Calculated properties

r²SCAN+rVV10 predicts that a Cl atom (bonded to W, and to Rh of the surface; one of 2 alike) of intact adsorbed WCl6 on bare Rh(111) (coverage 1.01 per nm²) (remark: at best metastable, as a reacted form is lower) has a bond length d(Cl-W) of 2.41 Å, a d(Cl–Rh_surf) of 2.39 Å and a vertical position with respect to the top non-H surface atom prior to adsorption of 2.5 Å.

PBE0-D3(BJ)//ωB97X-D3(BJ) gives the precursor complex in the gas-phase ligand metathesis of MoO(CH₃)₂Cl₂ with Al(CH₃)₃ giving MoO(CH₃)₃Cl and Al(CH₃)₂Cl (spin multiplicity 1) (remark: not checked against measurements) a 298 K enthalpy referenced to the isolated reactants of -33.9 kJ/mol.

HSE06 ΔSCF on r²SCAN+rVV10 geometries gives an Al atom (in AlHO; bonded to O, and to 3 O of the surface) of the adsorbed product of the step (O)2AlMe* + H2O → (O)2Al(OH)* + CH4 (earlier: AlMe3 monomer binds at O-H and loses Me as CH4, then the grafted group loses Me as CH4 to another O-H) on hydroxylated alpha-phase Al₂O₃ (0001) with 15.3 × 10¹⁴ bridging OH groups per cm² (0.73 nm⁻² coverage) (remark: its lab check passed, but had no case like this; the product may have lower forms) an Al 2p3/2 chemical shift referenced to the substrate's own Al 2p3/2 line of 0.15 eV.

RPBE//rev-vdW-DF2 gives the reaction Ru(EtCp)2* → Ru(EtCp)* + (EtCp)* on Al-terminated RuAl(100) precovered with 4.3 C2H5 per nm² (slab cell with a surface area of 1.61 nm²) (remark: the saddle has no imaginary mode on a rigid slab; DFT didn't follow the whole path) an apparent activation energy relative to the gas-phase reactant of 4.51 eV.

HISS + one-dimensional multiphonon theory with HSE06 coupling gives a Fe-on-Al substitution in wurtzite aluminum nitride (spin-polarized, total moment 4 μB at charge state +1 and 5 μB at charge state 0) (remark: near or past the s-wave limit, so it only shows fast capture; such values missed their lab check badly, and real capture can be far faster) a direct multiphonon hole capture cross-section at 300 K, charge state 0 of 3.8e-14 cm².

transition-state theory on r²SCAN+rVV10 predicts that the reaction Si-O + NH3 → Si-NH2 + H-O of one molecule with one Si-O bond in amorphous phase of Y₂Si₂O₇ (attack on Si with 4 O ligands, at one bond of length 1.61 Å selected for a low TS, leaving O attached to 1 Si and 2 Y at 88° and 141° relative to the bond) (remark: not checked against measurements; a learned potential made the glass; other bonds change too; the search is unsure in glasses with a metal; the highest of 2 saddles; includes the molecule's move from another atom, where it may react more easily; the attacked bond doesn't fully break; no tunnelling or back reaction) has a log10 rate coefficient (s⁻¹, molecule already at the bond, 400 °C) of 5.0 and a log10 rate coefficient (s⁻¹, molecule already at the bond, 900 °C) of 8.6.

HISS gives N added to a regular Si-Si bond near the interface of SiO₂ on Si-strained Si₀.₇₅Ge₀.₂₅(001) (at a depth of 1.6 Å in the Si₀.₇₅Ge₀.₂₅ from interface 1) (remark: one site in one model; a metastable level in HSE06; its rebonding leaves an atom further out short of a bond; the same calculation in HSE06 missed its lab check) an energy of the 0/-1 transition level relative to the valence-band edge of Si₀.₇₅Ge₀.₂₅ of 0.69 eV.

PBEsol gives the Σ9 (114) twin boundary in B20 CoSi (remark: not checked against measurements) a work of separation into two free surfaces of 3.75 J/m^2.

r²SCAN molecular dynamics gives one impact of a neutral 25 eV Kr atom on rearranged form of amorphous SiO2 with F (incident along the normal, aimed at a point 0.1 Å from the highest Si atom, on a line that passes 0.89 Å from F 0.8 Å above the top and 0.10 Å from Si 0.4 Å below the top, slab at 0 K) (remark: not checked against measurements; one trajectory, not a mean; a learned potential made the glass) a number of original slab bonds still broken between the remaining atoms after relaxation of 1 and a number of bonds created between the surviving slab atoms after relaxation of 2.

HSE06 gives the H interstitial complexed with a Te-site vacancy in zincblende cadmium telluride (most stable configuration of each charge state) (remark: not checked against measurements) an algebraically smallest eigenvalue of Pij, the elastic dipole tensor, in the +1 charge state with EF at the valence-band edge (positive if the crystal expands) of -4.2 eV, an intermediate principal value of the force dipole tensor (elastic dipole, positive for dilation of the crystal) in the +1 charge state, EF at the valence band top of 1.9 eV and a highest principal component of the elastic dipole tensor, P_max (charge state +1, Fermi level at the valence band maximum, positive for expansion of the host) of 2.6 eV.

LAK on r²SCAN geometries gives an O atom (bonded to 4 In at 2.19 to 2.28 Å) in amorphous indium zinc oxide with an atomic In:Zn ratio of 2:1 (defect-free quenched configuration #6) (remark: such values missed their lab check; a learned potential made the glass) a C_Q(¹⁷O) of 1.62 MHz.

optB86b-vdW on r²SCAN geometries predicts that vacancy-mediated Ru diffusion in dinickel silicide (space group Pnma, No. 62) (Ni sublattice, paired with V_Ni, lattice parameters b < a < c) (remark: not checked against measurements) has an impurity–vacancy binding energy (positive if attractive) of 0.11 eV.